First-principles data

Calculations on YBO3 in R-3c with PBEsol yield a theoretical least direct gap of 5.17 eV.

With r²SCAN+U, we obtain for Ti2O3 in Ibca a formation energy of -3.15 eV per atom. Experiment gives Ti2O3 (trigonal, R-3c) a formation enthalpy of -1521 kJ/mol (298 K).

With r²SCAN+rVV10, we obtain for GaBi3 in R-3m a density of 9.79 g/cm³, an energy above competing phases of 98 meV/atom, a cohesive energy of 2.57 eV/atom and a states at Fermi level of 0.54 per eV per atom.

With r²SCAN+rVV10, we obtain for Bi2AsS2 in C2/m a density of 7.19 g/cm³, an energy above competing phases of 15 meV/atom and a cohesive energy of 3.16 eV/atom.

With HSE06, on the structure from r²SCAN+U, of the electrons alone, at long wavelengths, we obtain for SrW2O6 in C2/m a birefringence of 0.553 and a refractive index of 2.072.

With LDA, we obtain for SrGaSn in P3m1 a density of 5.71 g/cm³, an energy above competing phases of 40 meV/atom and a states at Fermi level of 0.41 per eV per atom.

With r2SCAN, we obtain for RuBeGe in I4mm a bulk modulus of 205 GPa.

With r2SCAN, we obtain for Mg3MoN4 in P-43m a volume of 12.8 Å³ per atom.

With Boltzmann equation in PET-MAD, on a structure that the potential relaxed and DFT didn't, with Pt's mass set to 58.9, we obtain for CuPt2RhO6 in C2/m (temperature: 300, mass of: Pt, mass: 58.9) a mean lattice thermal conductivity at 300 K by the Boltzmann equation in a learned potential, with one element's mass changed of 38.29 W/(m K), a lattice thermal conductivity in its best direction at 300 K by the Boltzmann equation in a learned potential, with one element's mass changed of 51.98 W/(m K), a lattice thermal conductivity in its worst direction at 300 K by the Boltzmann equation in a learned potential, with one element's mass changed of 19.98 W/(m K), a ratio of the best direction's lattice thermal conductivity to the worst's at 300 K by the Boltzmann equation in a learned potential, with one element's mass changed of 2.60, a mean lattice thermal conductivity with one isotope of each element at 300 K by the Boltzmann equation in a learned potential, with one element's mass changed of 39.00 W/(m K) and a mean width of the phonons, as a share of their frequency, at 300 K by the Boltzmann equation in a learned potential, with one element's mass changed of 0.46 %.

Calculations on cubic perovskite SrMnO3 with r2SCAN yield a largest atomic moment of 2.39 μB, a magnetisation of 0.00 T and a lead of parallel spins over the best other order of -105 meV per magnetic atom. Measurements on it find an ordered moment of 2.6 μB (cubic, for Mn, 77 K).

With r2SCAN, we obtain for the (01-12) Cu3Au3Ta2Te8 surface in R3m (remark: may be polar) a surface energy of 0.42 J/m².

With r2SCAN, we obtain for TbNbO4 in C2/c a shear modulus of 63 GPa and a Young's modulus of 167 GPa.